PBEsol run on intermetallic MoAl2Cu [P4/mmm, no. 123] finished: resistivity times mean free path, ρλ (in the basal plane) = 8.210 10⁻¹⁶ Ω m², resistivity times mean free path, ρλ (along c) = 8.297 10⁻¹⁶ Ω m², Poisson's ratio (Hill average) = 0.344, longitudinal speed of sound in a polycrystal = 6.026 km/s, transverse speed of sound in a polycrystal = 2.942 km/s, elastic Debye temperature = 408.7 K
r2SCAN+D3(BJ) run on yttrium zirconium nitride (YZrN2) [P4/mmm, no. 123] finished: resistivity times mean free path, ρλ (in the basal plane) = 12.08 10⁻¹⁶ Ω m², resistivity times mean free path, ρλ (along c) = 12.52 10⁻¹⁶ Ω m²
PBEsol run on intermetallic HfZr2 [I4/mmm, no. 139] finished: resistivity times mean free path, ρλ (in the basal plane) = 5.922 10⁻¹⁶ Ω m², resistivity times mean free path, ρλ (along c) = 7.578 10⁻¹⁶ Ω m²
PBEsol run on strontium copper silicide (SrCu3Si2) [P6/mmm, no. 191] finished: resistivity times mean free path, ρλ (in the basal plane) = 12.53 10⁻¹⁶ Ω m², resistivity times mean free path, ρλ (along c) = 9.469 10⁻¹⁶ Ω m², Poisson's ratio (Hill average) = 0.277, longitudinal speed of sound in a polycrystal = 5.314 km/s, transverse speed of sound in a polycrystal = 2.953 km/s, elastic Debye temperature = 391.1 K
PBEsol run on LaZnAl3 [I-4m2] finished: resistivity times mean free path, ρλ (in the basal plane) = 25.55 10⁻¹⁶ Ω m², resistivity times mean free path, ρλ (along c) = 27.89 10⁻¹⁶ Ω m², Poisson's ratio (Hill average) = 0.292, longitudinal speed of sound in a polycrystal = 5.129 km/s, transverse speed of sound in a polycrystal = 2.780 km/s, elastic Debye temperature = 339.4 K
r2SCAN run on intermetallic Ti2Re [P-3m1, no. 164] finished: resistivity times mean free path, ρλ (in the basal plane) = 16.02 10⁻¹⁶ Ω m², resistivity times mean free path, ρλ (along c) = 5.959 10⁻¹⁶ Ω m²
r2SCAN run on yttrium scandium nitride (YSc2N) [R-3m, no. 166] finished: resistivity times mean free path, ρλ (in the basal plane) = 15.11 10⁻¹⁶ Ω m², resistivity times mean free path, ρλ (along c) = 15.50 10⁻¹⁶ Ω m²
PBEsol run on intermetallic Ni3In2Ag [P6/mmm, no. 191] finished: resistivity times mean free path, ρλ (in the basal plane) = 11.40 10⁻¹⁶ Ω m², resistivity times mean free path, ρλ (along c) = 7.071 10⁻¹⁶ Ω m², Poisson's ratio (Hill average) = 0.345, longitudinal speed of sound in a polycrystal = 4.482 km/s, transverse speed of sound in a polycrystal = 2.182 km/s, elastic Debye temperature = 287.3 K
r2SCAN run on sodium hafnium sulfide (NaHfS2) [R-3m, no. 166] finished: resistivity times mean free path, ρλ (in the basal plane) = 12.43 10⁻¹⁶ Ω m², resistivity times mean free path, ρλ (along c) = 159.5 10⁻¹⁶ Ω m²
PBEsol run on Ti2NbRh3 [P4/mmm] finished: resistivity times mean free path, ρλ (in the basal plane) = 7.555 10⁻¹⁶ Ω m², resistivity times mean free path, ρλ (along c) = 11.06 10⁻¹⁶ Ω m², Poisson's ratio (Hill average) = 0.362, longitudinal speed of sound in a polycrystal = 5.773 km/s, transverse speed of sound in a polycrystal = 2.685 km/s, elastic Debye temperature = 367.3 K
PBEsol run on MoCuNi2 [I4/mmm], on the lattice of MoPtNi2 finished: resistivity times mean free path, ρλ (in the basal plane) = 9.029 10⁻¹⁶ Ω m², resistivity times mean free path, ρλ (along c) = 13.97 10⁻¹⁶ Ω m²
r2SCAN run on barium cadmium antimonide (BaCd2Sb) [P4mm, no. 99], in the BaIn2Sb lattice finished: resistivity times mean free path, ρλ (in the basal plane) = 26.14 10⁻¹⁶ Ω m², resistivity times mean free path, ρλ (along c) = 33.30 10⁻¹⁶ Ω m²
PBEsol run on intermetallic Hf2GaZn3 [R-3m, no. 166] finished: resistivity times mean free path, ρλ (in the basal plane) = 12.37 10⁻¹⁶ Ω m², resistivity times mean free path, ρλ (along c) = 12.10 10⁻¹⁶ Ω m², Poisson's ratio (Hill average) = 0.248, longitudinal speed of sound in a polycrystal = 4.612 km/s, transverse speed of sound in a polycrystal = 2.668 km/s, elastic Debye temperature = 351.0 K
PBEsol run on intermetallic TaHfWMo [P4mm, no. 99], in the TaNbWMo lattice finished: resistivity times mean free path, ρλ (in the basal plane) = 5.038 10⁻¹⁶ Ω m², resistivity times mean free path, ρλ (along c) = 5.117 10⁻¹⁶ Ω m²
PBEsol run on AgB [I4/mmm] finished: resistivity times mean free path, ρλ (in the basal plane) = 9.468 10⁻¹⁶ Ω m², resistivity times mean free path, ρλ (along c) = 18.51 10⁻¹⁶ Ω m²
r2SCAN run on Pt, +3% uniaxial deformation along [111], cell otherwise fixed finished: resistivity times mean free path, ρλ (in the basal plane) = 3.548 10⁻¹⁶ Ω m², resistivity times mean free path, ρλ (along c) = 4.113 10⁻¹⁶ Ω m², energy relative to the unstrained cell = 13.54 meV/atom, uniaxial stress, positive in tension = 9.152 GPa